DFT results

Compound & Space group & System & Functional & Remark & Result \\
\hline
SnCu$_4$Pd & F$\bar{4}$3m, #216 & - & DFT (PBEsol) & - & volume 13.4 Å³/atom \\
Ag$_2$NaPd$_3$O$_6$ & P2/m, #10 & - & DFT-LDA & - & ΔE$_f$ -0.81 eV per atom \\
AgPt$_7$ & Fm$\bar{3}$m, #225 & lattice fixed to that of Pt$_7$Ni & HSE06 hybrid DFT & doubtful & density of states within about 0.2 eV of the Fermi energy 0.795 states/eV per atom \\
Ba$_3$Br$_2$Cl$_4$ & Amm2, #38 & - & r2SCAN meta-GGA & - & highest Γ-point phonon frequency of the simulation cell 200.8 cm-1; ΔH$_{mix}$ relative to BaBr$_2$ (P$\bar{6}$2m) and BaCl$_2$ (P$\bar{6}$2m) 35.89 meV atom⁻¹ \\
MgLaLuSiO6 & R3 & - & WC & - & volume 10.7 Å³/atom \\
CdCa$_2$I$_5$Br & Cm, #8 & - & SevenNet-l3i5+D3(BJ) (machine-learned potential) & - & bulk modulus B$_0$ 14 GPa \\
HfCaGeO$_5$ & C2/c, #15 & biaxial ε$_∥$ = +2%, (001) plane & MACE-MPA-0 (machine-learned potential) & - & volume 14.1 Å³/atom \\
CuNiLaSi$_2$ & I$\bar{4}$m2, #119 & - & r2SCAN+rVV10 & - & density of states within about 0.2 eV of the Fermi energy 0.419 states/eV per atom \\